Calculated properties

formula  system  theory  remark  stable charge state q at E_F = E_V (amorphous Si₃N₄) [e]  stable charge state at the CBM of amorphous Si₃N₄ [e]
O vacancy–Cl complex in the interface region of SiO₂ on Si₃N₄  0.2 Å from interface 1 on the amorphous Si₃N₄ side  TASK  one site in one model; shallow levels aren't counted; the defect moves or rebonds away from this site  1  -1